DFT results

When the vacancy–H complex (V_Al–Hᵢ) in sapphire (Al₂O₃) (charge -1, spin 1/2, about C1 symmetry, nucleus: Al with 6 O at 1.82 to 1.98 Å, 1.93 Å from the atom with the most spin) is calculated with r2SCAN on HSE06 geometries, the quadrupole coupling constant CQ(²⁷Al) is 3.12 MHz and the spin density integrated over the atom's Voronoi cell is -0.005 electrons.